At the transition-state theory on rev-vdW-DF2//r2SCAN+rVV10 level, bis(ethylcyclopentadienyl)ruthenium adsorbed on a full inhibitor layer of 2,2,6,6-tetramethyl-3,5-heptanedione (enol) (bound by Hthd → C11H19O2* + ½ H2; 1.7 per nm²) on pristine TiN(100) (A = 1.78 nm², P = 10 Pa) (remark: not checked against measurements; its electronic state is in doubt; with estimated vibrations) shows a common logarithm of the fraction of sites occupied by the intact molecule at equilibrium at 250 °C, disregarding reactions of -9.2.
According to transition-state theory on r2SCAN+rVV10, (cyclopentadienyl)tris(dimethylamido)hafnium adsorbed on a full inhibitor layer of butyl(dimethylamino)dimethylsilane (bound by SiMe2(nBu)(NMe2) → SiC8H20N* + ½ H2; 1.9 per nm²) on bare (0001) face of ruthenium (A = 1.57 nm², P = 10 Pa) (remark: not checked against measurements; with estimated vibrations) has a common logarithm of the fraction of sites occupied by the intact molecule at equilibrium at 250 °C, disregarding reactions of -8.6.